Simulation summary

formula, system, theory, remark, atomic s spin population ρs in the PAW sphere [electrons], p-orbital spin population in the atom's PAW sphere [electrons]
amorphous InGaZnO4, "O atom (neighbours Ga at 1.85 Å (which has 3 O), Ga at 1.89 Å (4 O), In at 2.16 Å (5 O); 3.09 Å from the defect) at an O vacancy (charge +1; the missing O was bonded to 1 In, 1 Ga and 2 Zn; nearest metals Ga at 1.9 Å, Zn at 2.2 Å, Zn at 2.3 Å, In at 2.4 Å and Zn at 3.3 Å)", DFT (r2SCAN), a learned potential made the glass; it may ionize in a larger cell; this form is never the stable one in HSE06, 0.007, 0.042